Simulation summary

Crystal  Symmetry  Case  Method  Remark  Result
4H-SiC  P63mc  B on C's site next to Mg on Si's site, on the hexagonal site of Si and the quasi-cubic site of C, net spin 1 μB at charge 0 and 0 μB at charge -1  HISS  one charge is never the lowest (negative U); such values missed their lab check  spectral width of the emission at T = 0 K (e⁻ capture, initial q = 0) 0.45 eV
β-Ga2O3  C2/m, #12  V_{O}-Zr_{Ga}, on the Ga site with 6 O neighbours at a mean 2.00 Å and the O site with 4 Ga neighbours at a mean 2.01 Å, net spin 1 μB at charge +2 and 0 μB at charge +1, in a metastable form at charge +2 and +1  hybrid DFT (HSE06)  one charge is never the lowest (negative U); the pair isn't bound at some charges; such values missed their lab check  spectral width of the emission at T = 0 K (e⁻ capture, initial q = +2) 0.48 eV
diamond (C)  -  C_{i} defect, net spin 1 μB at charge +1 and 0 μB at charge 0  hybrid DFT (HSE06)  the spin is unsure; may be a broken-symmetry spin state; such values missed their lab check  spectral width of the emission at T = 0 K (e⁻ capture, initial q = +1) 0.22 eV; spectral width of the emission at T = 0 K (h⁺ capture, initial q = 0) 0.35 eV
Si  -  Sb_{Si}-Sb_{Si}, net spin 0 μB at charge +2 and 1 μB at charge +1  HISS  the pair isn't bound at some charges; depends on the cell's size; such values missed their lab check  spectral width of the emission at T = 0 K (e⁻ capture, initial q = +2) 0.04 eV; spectral width of the emission at T = 0 K (h⁺ capture, initial q = +1) 0.05 eV